Compound, Space group, System, Functional, Remark, Formation energy [eV]
hafnium germanate, I4_1/a, "Hf_Ge[0], relative to the pure elements, supercell of 24 atoms", PBEsol, doubtful: it includes the strain energy of another functional's geometry, -5.25
Ti3Mo3C2P4, P-3m1, "neutral P-on-C antisite, 48-atom cell, from the pure elements", PET-OMAD-S (machine-learned potential), -, -0.80
Al3Sc5N8, C2/m, "V_Sc[0] (site 2 of 3), relative to the pure elements, supercell of 32 atoms", PET-OMat-S (machine-learned potential), -, 8.29
NbTiC2, P4/mmm, "V_Nb[0], relative to the pure elements, supercell of 32 atoms", PBEsol, -, 6.96
Zn3CdMg2Te6, P3m1, "O_i[0], relative to the pure elements, supercell of 36 atoms", PBEsol, doubtful, -1.71
Cu2Ru4Ta3Ti3, P-3m1, "V_Ru[0] (8-fold site), relative to the pure elements, supercell of 36 atoms", PBE, -, 2.33
ZrHf3O8, P-42m, "V_Hf[0] (site 2 of 2), relative to the pure elements, supercell of 24 atoms", SevenNet-0+D3(BJ) (machine-learned potential), -, 16.21
zirconium(IV) oxide, Pca2_1, "V_O[0] (4-fold site), 24-site supercell, μ_O at the O-rich limit", PBE, doubtful: it includes the strain energy of another functional's geometry, 5.69
SiGe5N8, Pm, "V_N[0] (site 1 of 8), relative to the pure elements, supercell of 28 atoms", PBE, doubtful, 2.24
α-trimagnesium diantimonide, -, "V_Sb[0], 45-site supercell, μ_Mg at the Mg-rich limit", r2SCAN, doubtful, 1.57
Ti2Ta3C5, C2/m, "V_Ta[0] (site 1 of 2), relative to the pure elements, supercell of 30 atoms", PET-OMat-S (machine-learned potential), -, 5.34
HfTe2, P-3m1, "neutral Te vacancy, 27-atom cell, Hf-rich", MACE-MPA-0 (machine-learned potential), doubtful: it includes the strain energy of another functional's geometry, 0.93